Simulation summary

| formula | symmetry | method | bulk modulus [GPa] |
|---|---|---|---|
| MgSn3Te4 | R3m | r2SCAN+rVV10 | 36 |
| RbS2Ta | P6_3/mmc | r2SCAN+rVV10 | 85 |
| As2GeZn | Pbam | r2SCAN+rVV10 | 69 |
| AsIn4Se | P-3m1 | r2SCAN+rVV10 | 45 |